a 6-atom Mg cluster on monolayer MoTe2, unreacted with the surface by r²SCAN+rVV10 (remark: this method missed its lab check) => ΔE(upright or heaped − flat-lying) 0.00 eV
Co_4/ZnO(101̄0) (wurtzite, bare surface), prior to any reaction with the substrate by rev-vdW-DF2 (remark: the same calculation in r2SCAN+rVV10 missed its lab check; rests on an intact structure that is metastable against reacting with the surface; the flat form isn't level) => ΔE(upright or heaped − flat-lying) 0.05 eV
Re_2 adsorbed on TMS-functionalized α-cristobalite SiO₂(101) (2.4 O-TMS and 2.4 OH groups per nm²), prior to any reaction with the substrate by HSE06+D3(BJ)//r²SCAN+rVV10 (remark: the same calculation in r2SCAN+rVV10 missed its lab check; may include a change of the surface itself; an atom lies within the surface; rests on an intact structure that is metastable against reacting with the surface) => ΔE(upright or heaped − flat-lying) -0.44 eV
adsorbed Fe cluster of size n = 6 on Rh(111), prior to any reaction with the substrate by RPBE (remark: the same calculation in r2SCAN+rVV10 missed its lab check) => ΔE(upright or heaped − flat-lying) 0.51 eV
adsorbed Zn cluster of size n = 5 on Cu(111), prior to any reaction with the substrate by r²SCAN+rVV10 (remark: this method missed its lab check; a larger cell may hold a lower, longer shape) => ΔE(upright or heaped − flat-lying) 0.24 eV
a 4-atom Sb cluster on bare β-Si3N4(0001), unreacted with the surface by PBEsol (remark: the same calculation in r2SCAN+rVV10 missed its lab check; the surface is metastable, as it has a lower form; the flat form isn't level) => ΔE(upright or heaped − flat-lying) -1.75 eV
supported Bi_4 cluster on W(110) with a half-monolayer (2×1) adlayer of O in 3-fold hollows, prior to any reaction with the substrate by r²SCAN+rVV10 (remark: this method missed its lab check; a larger cell may hold a lower, longer shape; the flat form isn't level) => ΔE(upright or heaped − flat-lying) 0.88 eV
cluster of 4 Ru atoms on the bare GaN(101̄0) surface, prior to any reaction with the substrate by HSE06+D3(BJ)//r²SCAN+rVV10 (remark: the same calculation in r2SCAN+rVV10 missed its lab check; a larger cell may hold a lower, longer shape; the program warned about an electronic state; its magnetic state differs between methods) => ΔE(upright or heaped − flat-lying) -0.20 eV
supported 6-atom Ru cluster on hydroxylated m-HfO₂(1̄11) bearing 2.3 terminal and 2.3 bridging OH groups per square nanometre, prior to any reaction with the substrate by HSE06+D3(BJ)//r²SCAN+rVV10 (remark: the same calculation in r2SCAN+rVV10 missed its lab check; rests on an intact structure that is metastable against reacting with the surface; the program warned about an electronic state; the flat form may be barely stable, or a saddle; the flat form isn't level) => ΔE(upright or heaped − flat-lying) -2.56 eV
Co6 cluster adsorbed on clean alpha-MoO₃(010), prior to any reaction with the substrate by rev-vdW-DF2 (remark: the same calculation in r2SCAN+rVV10 missed its lab check; an atom lies within the surface; may include a change of the surface itself; the flat form isn't level) => ΔE(upright or heaped − flat-lying) -0.17 eV
a 3-atom Bi cluster on bare ZrN(100), unreacted with the surface by RPBE (remark: the same calculation in r2SCAN+rVV10 missed its lab check; the program warned about an electronic state) => ΔE(upright or heaped − flat-lying) 1.04 eV
Cu_6/Cl:Si(100)-(2×1), each dimer atom singly Cl-capped, prior to any reaction with the substrate by PBEsol (remark: the same calculation in r2SCAN+rVV10 missed its lab check; an atom lies within the surface; a larger cell may hold a lower, longer shape; rests on an intact structure that is metastable against reacting with the surface; the flat form isn't level) => ΔE(upright or heaped − flat-lying) -0.15 eV
a 4-atom In cluster on bare cubic TaN(100), distorted, unreacted with the surface by RPBE (remark: the same calculation in r2SCAN+rVV10 missed its lab check; the heaped form may be barely stable, or a saddle; a soft, vacancy-free slab, unlike the real crystal) => ΔE(upright or heaped − flat-lying) 0.49 eV
Re2 on S-deficient monolayer MoS₂ (freestanding, one S vacancy per 16 top S sites), prior to any reaction with the substrate by rev-vdW-DF2 (remark: the same calculation in r2SCAN+rVV10 missed its lab check; only one of the forms has an atom in the vacancy; rests on an intact structure that is metastable against reacting with the surface; the flat form isn't level) => ΔE(upright or heaped − flat-lying) 2.84 eV
adsorbed Zn4 cluster on fully H-capped 4H-SiC(0001) (one Si–H bond per top-layer Si), prior to any reaction with the substrate by r²SCAN+rVV10 (remark: this method missed its lab check; a larger cell may hold a lower, longer shape) => ΔE(upright or heaped − flat-lying) -0.47 eV
a 5-atom W cluster on bare rutile TiO2(110), unreacted with the surface by r²SCAN+rVV10 (remark: this method missed its lab check; the program warned about an electronic state; depends on the slab's thickness; the flat form isn't level) => ΔE(upright or heaped − flat-lying) -1.83 eV